Relaxed structures from a DFT study of Au on In's site in InAl3P4 (P-43m)

They can include metastable forms and reference structures, such as a clean host or a free molecule. Learned potentials proposed many of the starting structures, and made any amorphous part.

A periodic cell (Al18AuIn5P24), relaxed in r2SCAN:
48
Lattice="-5.5794 -5.5794 5.5794 -5.5794 5.5794 5.5794 -5.5794 0 -11.1589" pbc="T T T"
P -7.095 1.488 -7.009
Al -8.397 -2.885 -5.586
In -5.636 -0.01 -5.591
Al -8.39 2.903 -5.576
P -12.573 -1.507 -4.164
P -9.696 -4.304 -4.111
P -7.085 -1.493 -4.139
P -9.716 1.515 -4.147
Al -13.862 0.018 -2.864
Al -2.847 -0.023 -2.856
Al -11.157 -2.881 -2.818
Al -8.389 0.014 -2.82
Al -11.151 2.896 -2.822
P -9.697 -1.49 -1.502
P -4.161 -1.437 -1.478
P -7.041 1.443 -1.464
P -12.571 1.482 -1.507
P -7.002 -4.128 -1.424
P -9.692 4.138 -1.428
Al -8.368 -2.793 -0.001
In -11.133 -0.003 -0.037
In -5.601 -0.004 0.028
Al -8.367 2.774 -0.001
P -9.736 -4.129 1.42
P -7.039 4.144 1.419
P -7.038 -1.487 1.498
P -12.576 -1.434 1.47
P -1.476 -1.257 1.471
P -9.696 1.442 1.46
P -4.169 1.481 1.501
Al -5.579 -2.883 2.81
Al -11.143 -2.797 2.791
Al -13.889 -0.02 2.849
Al -8.348 0.015 2.817
Al -11.174 2.78 2.782
Al -5.585 2.897 2.814
Al -2.872 0.023 2.857
P -7.047 -4.306 4.108
P -9.649 -1.497 4.133
P -7.018 1.514 4.142
P -4.158 -1.512 4.152
Al -8.338 -2.886 5.583
In -11.095 -0.006 5.579
In -5.574 0.014 5.574
Al -8.344 2.902 5.569
Au -5.578 5.572 5.575
P -9.637 1.488 7.006
P -9.68 -1.261 9.681

A periodic cell (Al18AuIn5P24, atomic moments summing to 1.1 μB), relaxed in r2SCAN with forces of up to 0.11 eV/Å left:
48
Lattice="-5.5794 -5.5794 5.5794 -5.5794 5.5794 5.5794 -5.5794 0 -11.1589" pbc="T T T"
P -7.036 1.46 -7.032
Al -8.375 -2.81 -5.611
In -5.576 -0.005 -5.581
Al -8.357 2.826 -5.592
P -9.741 -4.194 -4.21
P -7.053 -1.466 -4.141
P -9.698 1.486 -4.142
Al -11.17 -2.829 -2.834
Al -5.59 -2.792 -2.802
Al -13.913 0.016 -2.817
Al -8.373 0.01 -2.808
Al -2.786 -0.013 -2.76
Al -11.156 2.852 -2.837
P -7.048 -4.129 -1.474
P -9.694 -1.484 -1.494
P -4.15 -1.455 -1.454
P -15.236 -1.367 -1.452
P -12.589 1.484 -1.496
P -9.693 4.134 -1.464
P -7.034 1.449 -1.45
Al -8.369 -2.795 -0.002
In -11.146 -0.001 -0.043
In -5.587 -0.003 0.031
Al -8.366 2.793 -0.001
P -12.584 -1.45 1.446
P -1.492 -1.355 1.442
P -9.703 1.449 1.446
P -9.692 -4.129 1.469
P -7.04 -1.481 1.488
P -4.15 1.482 1.488
P -7.039 4.14 1.458
Al -11.149 -2.791 2.796
Al -5.57 -2.831 2.829
Al -13.951 -0.015 2.755
Al -8.363 0.011 2.803
Al -2.822 0.019 2.811
Al -5.58 2.851 2.829
P -9.683 -1.466 4.133
P -4.134 -1.457 4.129
P -7.036 1.485 4.139
P -7.004 -4.191 4.211
Al -8.365 -2.806 5.607
In -11.156 -0.001 5.571
In -5.575 0.014 5.574
Al -8.374 2.829 5.588
Au -5.573 5.448 5.564
P -7.019 -1.452 7.019
P -9.698 1.462 7.029

A periodic cell (Al18AuIn5P24, charge +2, atomic moments summing to 1.1 μB), relaxed in r2SCAN:
48
Lattice="-5.5794 -5.5794 5.5794 -5.5794 5.5794 5.5794 -5.5794 0 -11.1589" pbc="T T T"
P -7.071 1.484 -7.003
Al -8.364 -2.818 -5.63
In -5.606 -0.011 -5.568
Al -8.369 2.848 -5.529
P -9.715 -4.235 -4.138
P -12.601 -1.467 -4.132
P -7.072 -1.491 -4.136
P -9.699 1.474 -4.134
Al -11.195 -2.819 -2.788
Al -2.836 -0.052 -2.836
Al -8.368 -0.004 -2.803
Al -13.896 0.056 -2.841
Al -11.098 2.846 -2.811
Al -5.568 2.771 -2.78
P -7.029 -4.128 -1.459
P -9.685 -1.493 -1.494
P -4.164 -1.443 -1.469
P -7.04 1.444 -1.457
P -12.576 1.488 -1.502
P -15.292 -1.328 -1.439
P -9.696 4.139 -1.432
Al -8.366 -2.809 -0.002
In -11.126 -0.005 -0.038
In -5.606 -0.006 0.027
Al -8.368 2.773 -0.004
P -1.449 -1.327 1.436
P -7.039 4.144 1.422
P -9.708 -4.127 1.451
P -7.045 -1.491 1.487
P -12.568 -1.438 1.46
P -9.694 1.446 1.455
P -4.164 1.487 1.497
Al -5.544 -2.823 2.782
Al -13.899 -0.053 2.827
Al -8.367 -0.006 2.797
Al -2.838 0.058 2.834
Al -11.171 2.771 2.773
Al -5.64 2.847 2.801
P -7.029 -4.238 4.14
P -9.663 -1.494 4.126
P -4.134 -1.473 4.123
P -7.035 1.474 4.129
Al -8.363 2.846 5.523
Au -5.578 -5.558 5.579
Al -8.372 -2.818 5.625
In -11.124 -0.01 5.556
In -5.576 0.018 5.574
P -9.665 1.483 7.001

A periodic cell (Al18AuIn5P24, charge +4), relaxed in r2SCAN:
48
Lattice="-5.5794 -5.5794 5.5794 -5.5794 5.5794 5.5794 -5.5794 0 -11.1589" pbc="T T T"
P -7.057 1.48 -7.01
Al -8.333 -2.769 -5.654
Au -11.16 -5.521 -5.576
In -5.59 -0.012 -5.57
Al -8.35 2.808 -5.505
P -9.699 -4.217 -4.183
P -7.06 -1.476 -4.134
P -12.612 -1.441 -4.112
P -9.689 1.457 -4.12
Al -11.21 -2.799 -2.786
Al -2.847 -0.074 -2.824
Al -8.36 -0.026 -2.786
Al -13.91 0.069 -2.819
Al -11.072 2.839 -2.818
Al -5.562 2.759 -2.771
P -7.042 -4.127 -1.477
P -9.677 -1.505 -1.487
P -4.179 -1.449 -1.461
P -12.572 1.506 -1.505
P -7.046 1.45 -1.455
P -15.309 -1.347 -1.378
P -9.692 4.145 -1.44
In -11.131 -0.011 -0.056
Al -8.365 -2.828 -0.002
In -5.604 -0.009 0.041
Al -8.366 2.78 -0.008
P -1.442 -1.353 1.379
P -7.046 4.151 1.428
P -9.696 -4.127 1.467
P -7.046 -1.503 1.478
P -12.552 -1.444 1.453
P -9.68 1.454 1.453
P -4.167 1.508 1.506
Al -5.532 -2.804 2.78
Al -13.887 -0.079 2.816
Al -8.37 -0.034 2.777
Al -2.824 0.067 2.813
Al -11.177 2.759 2.76
Al -5.673 2.842 2.809
P -9.672 -1.484 4.12
P -4.122 -1.453 4.106
P -7.048 1.454 4.117
P -7.043 -4.218 4.186
Al -8.384 2.804 5.501
In -11.136 -0.014 5.555
In -5.574 0.014 5.573
Al -8.399 -2.769 5.654
P -9.684 1.477 7.01

A periodic cell (Al18AuIn5P24, charge -2), relaxed in r2SCAN:
48
Lattice="-5.5794 -5.5794 5.5794 -5.5794 5.5794 5.5794 -5.5794 0 -11.1589" pbc="T T T"
P -7.048 1.443 -7.051
Al -8.423 -2.834 -5.556
In -5.591 -0.007 -5.604
Al -8.416 2.804 -5.635
P -9.758 -4.171 -4.171
P -7.046 -1.458 -4.135
P -9.718 1.455 -4.132
Al -11.146 -2.834 -2.838
Al -5.591 -2.786 -2.789
Al -8.387 -0.001 -2.804
Al -2.759 0.031 -2.763
Al -11.219 2.805 -2.828
P -7.046 -4.134 -1.458
P -9.72 -1.461 -1.466
P -4.117 -1.466 -1.464
P -12.64 1.443 -1.46
P -7.043 1.45 -1.461
P -9.713 4.111 -1.477
Al -8.38 -2.786 -0.007
In -11.189 -0.01 -0.015
In -5.572 -0.01 -0.007
Al -8.38 2.796 -0.007
P -9.714 -4.133 1.444
P -12.643 -1.463 1.444
P -7.039 -1.457 1.448
P -9.72 1.449 1.445
P -4.122 1.442 1.443
P -7.043 4.114 1.458
Al -2.763 -0.05 2.745
Al -14 0.032 2.745
Al -11.172 -2.786 2.771
Al -5.615 -2.834 2.82
Al -8.374 0 2.787
Al -5.543 2.802 2.809
P -9.711 -1.464 4.115
P -4.129 -1.469 4.111
P -7.041 1.453 4.119
P -7.001 -4.171 4.154
P -4.176 4.151 4.152
Al -8.336 -2.835 5.541
In -11.163 -0.008 5.583
In -5.586 -0.024 5.569
Al -8.344 2.806 5.619
Au -5.582 5.564 5.565
P -7.048 -1.466 7.027
P -9.712 1.444 7.035
P -6.999 4.157 6.983
Al -8.415 -0.05 8.394

A periodic cell (Al18AuIn5P24, charge -1, atomic moments summing to 0.6 μB), relaxed in r2SCAN:
48
Lattice="-5.5794 -5.5794 5.5794 -5.5794 5.5794 5.5794 -5.5794 0 -11.1589" pbc="T T T"
P -7.078 1.46 -7.034
Al -8.417 -2.866 -5.574
In -5.621 -0.014 -5.601
Al -8.406 2.851 -5.608
P -9.729 -4.242 -4.139
P -7.072 -1.482 -4.141
P -9.723 1.484 -4.144
Al -11.155 -2.864 -2.83
Al -5.599 -2.797 -2.795
Al -8.393 0.003 -2.818
Al -2.81 0.001 -2.815
Al -11.19 2.849 -2.829
Al -5.584 2.782 -2.802
P -9.712 -1.478 -1.488
P -4.143 -1.455 -1.477
P -7.048 1.441 -1.465
P -12.609 1.458 -1.488
P -9.709 4.119 -1.455
P -7.029 -4.135 -1.443
Al -8.38 -2.794 -0.006
In -11.165 -0.011 -0.029
In -5.592 -0.015 0.007
Al -8.38 2.78 -0.007
P -9.733 -4.137 1.428
P -1.462 -1.348 1.438
P -7.048 4.123 1.435
P -12.614 -1.451 1.456
P -7.045 -1.477 1.473
P -9.713 1.441 1.451
P -4.154 1.455 1.468
Al -5.604 -2.868 2.813
Al -13.949 0.002 2.798
Al -8.368 0.002 2.802
Al -2.829 -0.018 2.801
Al -5.569 2.847 2.808
P -7.034 -4.245 4.129
P -9.688 -1.486 4.123
P -4.153 -1.497 4.13
P -7.035 1.481 4.127
Al -8.343 -2.866 5.559
In -11.136 -0.011 5.579
In -5.587 -0.008 5.569
Al -8.352 2.849 5.589
Au -5.584 5.553 5.568
P -7.023 -1.493 7.007
P -9.679 1.46 7.017
Al -8.35 -0.022 8.339
P -9.717 -1.355 9.697

A periodic cell (Al18AuIn5P24, charge +1, atomic moments summing to 1.6 μB), relaxed in r2SCAN:
48
Lattice="-5.5794 -5.5794 5.5794 -5.5794 5.5794 5.5794 -5.5794 0 -11.1589" pbc="T T T"
Al -8.363 0.036 -8.367
P -7.043 1.475 -7.018
Al -8.367 -2.786 -5.616
In -5.582 -0.003 -5.57
Al -8.376 2.805 -5.545
P -9.738 -4.156 -4.165
P -7.049 -1.47 -4.13
P -9.698 1.448 -4.122
Al -11.188 -2.789 -2.795
Al -8.362 -0.007 -2.79
Al -2.789 -0.023 -2.787
Al -11.12 2.807 -2.804
Al -5.575 2.781 -2.785
P -7.043 -4.128 -1.473
P -9.693 -1.478 -1.474
P -4.139 -1.452 -1.46
P -7.034 1.45 -1.452
P -12.604 1.476 -1.48
P -9.699 4.133 -1.451
Al -8.367 -2.804 -0.003
In -11.147 -0.003 -0.026
In -5.585 -0.001 0.014
Al -8.367 2.786 -0.003
P -1.426 -1.412 1.42
P -9.701 1.45 1.446
P -7.035 4.137 1.442
P -9.693 -4.127 1.466
P -7.038 -1.475 1.466
P -12.595 -1.449 1.452
P -4.134 1.476 1.477
Al -5.55 -2.791 2.787
Al -13.946 -0.024 2.78
Al -8.373 -0.008 2.782
Al -11.163 2.781 2.777
Al -5.62 2.807 2.797
P -9.683 -1.475 4.12
P -4.113 -1.447 4.108
P -7.039 1.446 4.119
P -6.999 -4.157 4.161
Al -8.359 2.805 5.541
Au -5.578 -5.574 5.58
Al -8.367 -2.788 5.611
In -11.148 -0.005 5.558
In -5.576 0.006 5.575
P -7.043 -1.441 7.044
P -9.694 1.473 7.014
Al -8.373 0.037 8.362
P -9.736 -1.411 9.736

A periodic cell (Al18AuIn5P24, charge +3, atomic moments summing to 0.5 μB), relaxed in r2SCAN:
48
Lattice="-5.5794 -5.5794 5.5794 -5.5794 5.5794 5.5794 -5.5794 0 -11.1589" pbc="T T T"
P -7.052 1.476 -7.012
Al -8.344 -2.788 -5.651
In -5.586 -0.014 -5.565
Al -8.338 2.82 -5.521
P -9.715 -4.22 -4.195
P -12.602 -1.45 -4.128
P -7.067 -1.478 -4.141
P -9.694 1.475 -4.136
Al -11.203 -2.815 -2.803
Al -2.838 -0.072 -2.807
Al -8.368 -0.012 -2.8
Al -13.892 0.059 -2.84
Al -11.088 2.849 -2.823
Al -5.564 2.768 -2.768
P -7.047 -4.126 -1.481
P -9.684 -1.501 -1.497
P -4.184 -1.451 -1.46
P -7.041 1.444 -1.454
P -12.576 1.501 -1.515
P -15.262 -1.331 -1.412
P -9.69 4.143 -1.443
In -11.128 0 -0.056
Al -8.367 -2.816 -0.002
In -5.604 -0.001 0.044
Al -8.365 2.776 -0.005
P -1.478 -1.328 1.41
P -9.688 1.447 1.45
P -7.044 4.15 1.435
P -9.691 -4.126 1.473
P -7.044 -1.5 1.49
P -12.548 -1.445 1.452
P -4.163 1.5 1.511
Al -5.538 -2.819 2.797
Al -13.898 -0.075 2.8
Al -8.364 -0.013 2.792
Al -2.841 0.06 2.834
Al -11.175 2.767 2.76
Al -5.652 2.848 2.813
P -9.667 -1.481 4.128
P -4.134 -1.458 4.12
P -7.043 1.474 4.133
P -7.032 -4.221 4.199
Al -8.393 2.82 5.519
Al -8.393 -2.788 5.647
In -11.141 -0.013 5.552
In -5.576 0.02 5.575
Au -5.577 5.558 5.575
P -9.686 1.474 7.012

A periodic cell (Al36AuIn11P48, atomic moments summing to 1.1 μB), relaxed in r2SCAN with forces of up to 0.12 eV/Å left:
96
Lattice="5.5794 11.1589 5.5794 5.5794 5.5794 -11.1589 -5.5794 11.1589 -5.5794" pbc="T T T"
Al 0.02 13.98 -13.966
P 1.462 15.283 -12.6
P 4.115 23.784 -12.618
In -0.025 11.187 -11.157
In 5.581 11.159 -11.155
Al 2.795 13.946 -11.154
In -0.002 16.743 -11.16
Al 2.784 19.53 -11.167
In 5.576 22.334 -11.156
P 4.122 9.691 -9.714
P 1.458 12.617 -9.695
P 7.038 12.616 -9.697
P -1.451 15.281 -9.701
P 4.122 15.29 -9.703
P 1.454 18.2 -9.703
P 7.017 18.21 -9.714
P 4.112 20.874 -9.711
P 7.042 23.775 -9.693
Al 2.809 5.601 -8.404
Al 5.575 8.322 -8.413
Al -0.009 8.38 -8.367
Al 2.793 11.147 -8.371
Al 0.008 13.957 -8.361
Al 5.577 13.954 -8.371
Al 2.785 16.743 -8.367
Al 8.347 16.759 -8.376
Al 5.566 19.541 -8.373
Al 2.784 22.33 -8.376
Al 8.368 22.312 -8.366
Al -2.818 11.178 -8.329
P 7.026 9.68 -7.065
P 4.112 23.805 -7.055
P 4.12 7.038 -7.042
P 1.458 9.7 -7.034
P -1.449 12.621 -7.032
P 4.116 12.621 -7.042
P 1.453 15.299 -7.018
P 7.02 15.3 -7.04
P 4.107 18.212 -7.034
P 9.672 18.168 -7.033
P 1.45 20.877 -7.034
P 7.013 20.875 -7.028
Al 2.785 2.802 -5.58
In 0.003 5.592 -5.582
Al 2.797 8.372 -5.578
In 0.01 11.164 -5.576
In 5.595 11.168 -5.602
Al -2.815 13.911 -5.578
Al 2.789 13.954 -5.574
Al 8.39 13.994 -5.6
In -0.006 16.757 -5.554
In 5.566 16.753 -5.582
Al 2.776 19.544 -5.569
Al 8.36 19.525 -5.598
Al -2.786 8.39 -5.548
P 9.779 15.344 -4.179
P 1.472 7.032 -4.115
P -1.423 9.702 -4.11
P 4.138 9.716 -4.131
P -4.134 12.504 -4.15
P 1.462 12.619 -4.117
P 7.052 12.643 -4.138
P -1.473 15.268 -4.127
P 4.118 15.296 -4.122
P 1.444 18.232 -4.088
P 7.024 18.209 -4.127
P 4.097 20.882 -4.104
Al 2.795 5.568 -2.779
Al 0.019 8.365 -2.777
Al 5.58 8.375 -2.789
Al -2.776 11.139 -2.782
Al 2.798 11.16 -2.788
Al -0.002 13.952 -2.79
Al 5.579 13.958 -2.797
Al -2.791 16.731 -2.79
Al 2.783 16.75 -2.781
Al -0.013 19.582 -2.74
P -1.454 7.034 -1.456
P 4.122 7.044 -1.451
P -1.46 12.623 -1.462
P 4.125 12.627 -1.457
P 1.449 15.293 -1.455
P 7.046 15.295 -1.477
P 4.113 18.215 -1.452
P 1.451 4.114 -1.449
P 1.469 9.708 -1.446
P 1.42 20.921 -1.341
Au -0.046 0.117 -0.071
Al 2.797 8.376 0.016
In -0.005 11.167 -0.007
In 5.578 11.174 0.008
Al 2.785 13.959 0.002
P 4.121 9.725 1.464
P 7.032 12.628 1.466
P 4.132 15.283 1.456
Al 5.559 13.932 2.812

A periodic cell (Al36AuIn11P48, charge +2, atomic moments summing to 1.1 μB), relaxed in r2SCAN:
96
Lattice="5.5794 11.1589 5.5794 5.5794 5.5794 -11.1589 -5.5794 11.1589 -5.5794" pbc="T T T"
P 1.396 18.166 -15.32
Al 0.039 13.97 -13.958
Al 2.804 11.168 -13.933
Al 2.781 16.728 -13.95
P 4.122 12.639 -12.615
P 1.453 15.293 -12.6
P 4.111 18.207 -12.622
In -0.005 11.188 -11.15
In 5.58 11.2 -11.153
In 0.002 16.758 -11.15
In 5.578 16.751 -11.157
Al 2.782 19.534 -11.162
In 5.572 22.33 -11.165
Al 2.811 8.389 -11.12
Al 2.794 13.963 -11.146
P 4.128 9.742 -9.697
P 1.451 12.631 -9.696
P -1.457 15.295 -9.703
P 4.124 15.3 -9.697
P 1.454 18.209 -9.695
P 4.129 20.865 -9.711
Al 2.81 5.649 -8.391
Al -0.012 8.397 -8.355
Al 5.551 8.391 -8.379
Al -2.814 11.217 -8.359
Al 2.781 11.182 -8.357
Al 8.351 11.158 -8.385
Al -0.004 13.969 -8.364
Al 5.573 13.963 -8.372
Al 2.785 16.753 -8.363
Al 5.58 19.538 -8.364
Al 2.798 22.328 -8.386
P 4.126 23.795 -7.056
P 4.13 7.06 -7.026
P 1.455 9.718 -7.031
P 7.028 9.702 -7.045
P -1.459 12.627 -7.026
P 4.12 12.638 -7.032
P 1.451 15.296 -7.027
P 7.027 15.306 -7.038
P 4.11 18.223 -7.032
P 1.452 20.89 -7.04
P 7.05 20.856 -7.02
Al 2.804 2.819 -5.594
In 0.01 5.617 -5.582
Al -2.807 8.388 -5.552
Al 2.795 8.399 -5.573
Au -5.564 11.154 -5.569
In 0.005 11.177 -5.571
In 5.584 11.186 -5.591
Al -2.809 13.961 -5.609
Al 2.786 13.97 -5.57
Al 8.375 13.97 -5.628
In -0.018 16.75 -5.58
In 5.569 16.767 -5.587
Al 2.767 19.55 -5.582
P 9.754 15.322 -4.177
P 1.461 7.057 -4.121
P -1.457 9.715 -4.128
P 4.136 9.729 -4.123
P 1.461 12.63 -4.122
P 7.058 12.644 -4.133
P -1.475 15.271 -4.126
P 4.124 15.312 -4.127
P 1.443 18.209 -4.111
P 7.023 18.224 -4.128
P 4.089 20.88 -4.106
Al 0.044 2.814 -2.776
Al 2.799 5.603 -2.796
Al 0.003 8.389 -2.784
Al 5.585 8.391 -2.793
Al 2.796 11.179 -2.79
Al -0.006 13.951 -2.792
Al 5.584 13.981 -2.81
Al 2.773 16.745 -2.782
Al -0.04 19.541 -2.799
P 4.125 7.054 -1.458
P 1.459 9.724 -1.457
P 4.131 12.649 -1.47
P 7.057 15.31 -1.484
P -1.466 18.19 -1.471
P 4.101 18.215 -1.455
P 1.456 4.161 -1.447
P 1.446 15.285 -1.449
P 1.386 20.891 -1.416
Al 2.785 8.384 -0.011
In 5.569 11.186 -0.017
Al 2.795 13.961 0.001
P 4.122 9.723 1.443
P 7.027 12.641 1.439
P 1.462 7.06 1.461
P 1.469 12.635 1.466
P 4.141 15.279 1.469
P 1.459 18.183 1.46
Al 2.798 11.154 2.791
P 4.184 12.581 4.182

A periodic cell (Al36AuIn11P48, charge -2), relaxed in r2SCAN:
96
Lattice="5.5794 11.1589 5.5794 5.5794 5.5794 -11.1589 -5.5794 11.1589 -5.5794" pbc="T T T"
P 1.451 15.278 -12.631
Al 2.778 13.951 -11.172
In -0.002 16.741 -11.184
Al 2.791 19.53 -11.166
P 4.125 9.687 -9.705
P 1.458 12.61 -9.703
P -1.45 15.282 -9.712
P 4.13 15.273 -9.712
P 1.459 18.191 -9.701
P 4.131 20.859 -9.708
Al 5.617 8.322 -8.412
Al 2.792 11.139 -8.378
Al -0.011 13.934 -8.367
Al 5.593 13.952 -8.36
Al 2.794 16.725 -8.373
Al -0.001 19.525 -8.368
Al 5.591 19.527 -8.368
Al 2.792 22.313 -8.366
Al 5.536 25.142 -8.412
P 4.115 7.036 -7.055
P 1.447 9.702 -7.029
P 7.028 9.7 -7.038
P -1.476 12.615 -7.043
P 4.118 12.612 -7.042
P 1.449 15.278 -7.037
P 7.052 15.275 -7.03
P 4.122 18.189 -7.041
P 1.453 20.858 -7.029
P 7.041 20.858 -7.028
P 4.117 23.776 -7.037
Al 2.791 8.354 -5.589
In -0.026 11.162 -5.581
In 5.591 11.163 -5.578
Al 2.79 13.945 -5.58
In 0.001 16.743 -5.568
In 5.605 16.739 -5.581
Al 2.799 19.524 -5.571
Al 8.411 19.479 -5.615
In 5.573 22.312 -5.591
Al -2.834 13.901 -5.54
Al 8.413 13.983 -5.534
P -4.171 12.564 -4.169
P 9.752 15.326 -4.174
P 1.454 7.03 -4.122
P -1.472 9.699 -4.13
P 4.122 9.699 -4.131
P 1.458 12.611 -4.12
P 7.037 12.612 -4.116
P -1.459 15.279 -4.132
P 4.131 15.279 -4.128
P 1.464 18.192 -4.122
P 7.055 18.187 -4.119
P 4.133 20.861 -4.123
Al 2.78 5.56 -2.786
Al -0.014 8.372 -2.801
Al 2.786 11.146 -2.785
Al -2.836 11.189 -2.836
Al 5.588 13.945 -2.781
Al -0.008 13.95 -2.788
Al -2.777 16.735 -2.777
Al 2.794 16.733 -2.788
Al 8.411 16.686 -2.831
Al 5.586 19.513 -2.802
Al 0.045 19.562 -2.747
Al 2.749 22.266 -2.749
P 1.453 4.107 -1.454
P -1.462 7.031 -1.462
P 4.116 7.033 -1.462
P -1.467 12.612 -1.466
P 4.118 12.61 -1.457
P -1.46 18.212 -1.461
P 4.122 18.196 -1.462
P 1.448 9.693 -1.449
P 1.452 15.279 -1.45
P 7.037 15.281 -1.447
P 1.408 20.905 -1.408
In -0.002 5.564 -0.002
Al 2.799 8.373 0.015
In 0 11.181 0
In 5.579 11.16 0.024
Al 2.791 13.948 0.012
Al 8.357 13.933 0.007
In 5.568 16.733 -0.007
In 0 16.765 -0.002
Al 2.746 19.562 -0.043
P 1.458 7.029 1.459
P 4.13 9.696 1.471
P 1.466 12.607 1.466
P 7.04 12.608 1.475
P 4.131 15.279 1.46
P 1.458 18.207 1.459
Al 2.837 11.186 2.836
Al 5.543 13.9 2.832
Al 2.778 16.731 2.777
P 4.167 12.567 4.168
Au 5.579 11.159 5.575

A periodic cell (Al36AuIn11P48, charge -1, atomic moments summing to 0.6 μB), relaxed in r2SCAN:
96
Lattice="5.5794 11.1589 5.5794 5.5794 5.5794 -11.1589 -5.5794 11.1589 -5.5794" pbc="T T T"
P 1.431 18.073 -15.291
Al -0.017 14.011 -13.984
P 1.461 15.277 -12.603
Al 2.79 13.939 -11.157
In 0.002 16.744 -11.164
Al 2.793 19.535 -11.163
P 4.131 9.669 -9.712
P 1.466 12.602 -9.697
P -1.447 15.276 -9.708
P 4.126 15.279 -9.707
P 1.463 18.199 -9.699
P 4.128 20.877 -9.712
Al 5.599 8.303 -8.402
Al 2.798 11.127 -8.375
Al 0.004 13.939 -8.368
Al 5.582 13.945 -8.368
Al 2.791 16.733 -8.369
Al 5.584 19.539 -8.375
Al 2.791 22.328 -8.373
P 4.122 23.8 -7.056
P 4.112 7.037 -7.031
P 1.451 9.696 -7.026
P 7.03 9.692 -7.05
P -1.457 12.614 -7.046
P 4.117 12.609 -7.044
P 1.451 15.285 -7.031
P 7.029 15.285 -7.042
P 9.71 18.097 -7.018
P 4.118 18.204 -7.048
P 1.45 20.871 -7.037
P 7.046 20.856 -7.033
Al -2.821 8.429 -5.605
Al 2.79 8.362 -5.573
In -0.007 11.165 -5.578
In 5.598 11.17 -5.585
Al -2.832 13.874 -5.556
Al 2.79 13.948 -5.58
Al 8.411 14.023 -5.561
In -0.008 16.743 -5.563
In 5.586 16.75 -5.586
Al 2.79 19.534 -5.582
Al 8.399 19.47 -5.608
In 5.584 22.33 -5.605
P 1.462 7.022 -4.112
P -1.446 9.697 -4.12
P 4.13 9.709 -4.129
P 1.459 12.62 -4.118
P 7.055 12.643 -4.13
P -1.475 15.265 -4.13
P 4.123 15.29 -4.131
P 9.732 15.4 -4.137
P 1.452 18.214 -4.113
P 7.033 18.199 -4.118
P 4.139 20.868 -4.146
Al 2.784 5.546 -2.779
Al 0 8.36 -2.79
Al 5.579 8.369 -2.789
Al -2.785 11.152 -2.784
Al 2.79 11.155 -2.788
Al -0.003 13.956 -2.786
Al 5.58 13.956 -2.791
Al -2.781 16.741 -2.782
Al 2.787 16.748 -2.79
Al 8.361 16.732 -2.787
Al 5.575 19.528 -2.797
Al 0.026 19.595 -2.756
Al 2.791 22.3 -2.797
P -1.46 7.026 -1.46
P 4.115 7.029 -1.462
P 1.453 9.699 -1.455
P -1.455 12.621 -1.456
P 4.114 12.626 -1.464
P 1.451 15.297 -1.452
P -1.457 18.231 -1.461
P 4.107 18.214 -1.458
P 1.446 4.086 -1.448
P 7.02 15.287 -1.443
P 1.444 20.961 -1.434
In -0.001 5.558 -0.002
Al 2.791 8.366 0.002
In -0.001 11.167 -0.002
In 5.573 11.17 0.006
Al 8.362 13.947 -0.002
Al 2.786 13.958 0.005
In 5.558 16.747 0.004
In 0 16.777 -0.002
P 4.119 9.703 1.448
P 1.45 12.62 1.449
P 1.456 7.027 1.456
P 7.042 12.615 1.456
P 4.129 15.273 1.469
P 1.459 18.226 1.455
Al 2.789 11.168 2.786
Al 5.55 13.882 2.824
Al 2.779 16.737 2.778
Au 5.579 11.157 5.564

A periodic cell (Al36AuIn11P48, charge +1, atomic moments summing to 1.6 μB), relaxed in r2SCAN:
96
Lattice="5.5794 11.1589 5.5794 5.5794 5.5794 -11.1589 -5.5794 11.1589 -5.5794" pbc="T T T"
Au 0.009 16.733 -16.727
Al 0.025 13.968 -13.958
P 4.119 12.63 -12.618
P 1.452 15.295 -12.604
P 4.117 23.772 -12.62
In 0.004 11.175 -11.152
Al 2.793 13.958 -11.153
In 0 16.754 -11.15
Al 2.791 19.527 -11.157
Al 2.805 8.367 -11.121
P 4.129 9.724 -9.702
P 1.461 12.627 -9.696
P -1.452 15.288 -9.704
P 4.128 15.295 -9.704
P 1.461 18.202 -9.696
P 4.13 20.865 -9.704
P 7.04 23.77 -9.696
Al 2.797 5.612 -8.377
Al -0.008 8.385 -8.357
Al 5.554 8.368 -8.379
Al -2.799 11.192 -8.361
Al 2.786 11.167 -8.361
Al 0.006 13.964 -8.366
Al 5.576 13.954 -8.372
Al 2.789 16.741 -8.366
Al 5.581 19.527 -8.364
Al 2.794 22.318 -8.372
P 4.127 23.789 -7.053
P 4.12 7.047 -7.032
P 1.456 9.71 -7.03
P 7.035 9.689 -7.047
P -1.453 12.627 -7.039
P 4.12 12.629 -7.037
P 1.456 15.296 -7.023
P 7.023 15.294 -7.03
P 4.113 18.208 -7.035
P 7.052 20.846 -7.024
P 1.455 20.872 -7.033
Al 2.8 2.805 -5.588
In 0.004 5.597 -5.575
Al -2.802 8.39 -5.553
Al 2.793 8.384 -5.574
In 0.008 11.176 -5.578
In 5.584 11.171 -5.592
Al -2.8 13.947 -5.604
Al 2.789 13.957 -5.572
Al 8.375 13.965 -5.604
In -0.012 16.75 -5.574
In 5.57 16.756 -5.579
Al 2.78 19.537 -5.576
P -4.167 12.586 -4.166
P 9.737 15.329 -4.163
P 1.462 7.048 -4.119
P -1.446 9.716 -4.127
P 4.137 9.716 -4.125
P 1.463 12.622 -4.117
P 7.054 12.63 -4.127
P -1.469 15.27 -4.124
P 4.126 15.294 -4.124
P 1.451 18.209 -4.103
P 7.025 18.206 -4.115
P 4.107 20.873 -4.113
Al 0.037 2.788 -2.774
Al -2.78 5.576 -2.78
Al 2.797 5.587 -2.794
Al 0.003 8.377 -2.787
Al 5.585 8.377 -2.79
Al -2.8 11.143 -2.8
Al 2.793 11.161 -2.789
Al 0.001 13.947 -2.79
Al 5.581 13.958 -2.797
Al 2.786 16.738 -2.784
Al -0.027 19.544 -2.782
P 1.459 4.145 -1.451
P 4.121 7.049 -1.46
P 1.454 9.713 -1.453
P -1.472 12.622 -1.471
P 4.123 12.627 -1.465
P 7.043 15.294 -1.47
P 4.102 18.213 -1.452
P 1.452 15.284 -1.449
P 1.413 20.909 -1.421
In 0 5.604 0
Al 2.786 8.375 -0.003
In 0.001 11.172 0.001
In 5.58 11.175 -0.009
Al 2.793 13.947 0.002
In -0.001 16.745 0
P 4.128 9.714 1.444
P 7.043 12.627 1.447
P 1.461 7.046 1.461
P 1.476 12.62 1.478
P 4.135 15.265 1.471
Al 2.781 5.574 2.783
Al 2.802 11.137 2.804
P 4.176 12.574 4.176
